[r2SCAN] SmGa in No. 63: average QTAIM atomic volume of Sm = 22.3 Å³, average QTAIM atomic volume of Ga = 28.4 Å³
[r2SCAN] Sc4Ni2RhIn in No. 166: Drude plasma frequency = 2.14 eV, root mean square (RMS) electron velocity on the Fermi surface = 3.26 ×10⁵ m/s, bulk resistivity × electron mean free path = 39.0 ×10⁻¹⁶ Ω m², lowest plasma frequency ω_p = 2.06 eV, largest principal plasma frequency = 2.29 eV, resistivity–mean free path product along the best axis = 35.0 ×10⁻¹⁶ Ω m²
[r2SCAN] LaNiIn4 in No. 51: optical absorption per unit volume of a small spherical particle in water between 400 and 700 nm = 12 μm²/μm³, optical absorption per unit volume of a small spherical particle in water between 700 and 1350 nm = 3.5 μm²/μm³
[r2SCAN+rVV10] Tl2SrNb2O7 in No. 12: n(Tl 6s) per atom summed over filled states = 1.8, band center ε_6s − E_VBM of occupied Tl states = -3.31 eV, n(Tl 6p) per atom summed over filled states = 0.6, band center ε_6p − E_VBM of occupied Tl states = -3.48 eV, n(Nb 4d) per atom summed over filled states = 2.5, band center ε_4d − E_VBM of occupied Nb states = -4.27 eV
[r2SCAN] Rb2Ce(BO3)2 in No. 166: V_zz(B) = 2.63 ×10²¹ V/m², EFG asymmetry parameter η at the B site = 0.00, absolute value of the nuclear quadrupole coupling constant of boron = 2.59 MHz, position of the highest-frequency peak in the boron NQR spectrum = 1.29 MHz, V_zz(O) = -5.68 ×10²¹ V/m², EFG asymmetry parameter η at the O site = 0.74
[r2SCAN] Ti5Mn4Ga in No. 123: 3d-projected local density of states at the Fermi level per eV per titanium atom = 0.53, 3d-projected local density of states at the Fermi level per eV per manganese atom = 0.71, 4s-projected local density of states at the Fermi level per eV per gallium atom = 0.008, 4p-projected local density of states at the Fermi level per eV per gallium atom = 0.19
[r2SCAN] ordered YGaGe0.5Si0.5 in No. 38: stiffness matrix element C11 = 173 GPa, stiffness matrix element C12 = 39.2 GPa, stiffness matrix element C13 = 44.3 GPa, stiffness matrix element C22 = 152 GPa, stiffness matrix element C23 = 58.0 GPa, stiffness matrix element C33 = 138 GPa
[r2SCAN] ScTi3Ir4 in No. 123: CIE 1976 lightness = 79, a* = 0.00, b* value = 1, C* (CIELAB color) = 1
[r2SCAN] CaY12Co6 in Im-3: Drude plasma frequency = 1.44 eV, root mean square (RMS) electron velocity on the Fermi surface = 1.81 ×10⁵ m/s, bulk resistivity × electron mean free path = 46.2 ×10⁻¹⁶ Ω m², spin polarization of the current = 19 %
[r2SCAN] Y2NbIr4Ga3 in No. 115: optical absorption per unit volume of a small spherical particle in water between 400 and 700 nm = 13 μm²/μm³, optical absorption per unit volume of a small spherical particle in water between 700 and 1350 nm = 5.2 μm²/μm³
[r2SCAN+U] Co2FeSnO6 in No. 146: mean atomic volume = 10.3 Å³ per atom
[r2SCAN] TlHgIrF6 in No. 163, Ir-193 Moessbauer spectrometry: iridium isomer shift referenced to metallic iridium = -2.72 mm/s
[r2SCAN shifted to the HSE06 gap] Na2ZnPtO4 in P2/m: principal refractive index at 589 nm (axis inclined 33° to c) = 2.02, refractive index n at 13° from [100] (λ = 589 nm) = 2.24, refractive index n_b at 589 nm = 2.24
[r2SCAN] ZnTeO3 in No. 61: stiffness matrix element C44 = 14.6 GPa, stiffness matrix element C55 = 24.1 GPa, stiffness matrix element C66 = 55.8 GPa
[r2SCAN+rVV10] In3Se in No. 44: mean atoms-in-molecules (AIM) charge on In = 0.30 e, mean atoms-in-molecules (AIM) charge on Se = -0.91 e
[r2SCAN] RhPtIn4 in P4/mmm: electronic density of states at the Fermi level N(E_F) = 0.41 per eV per atom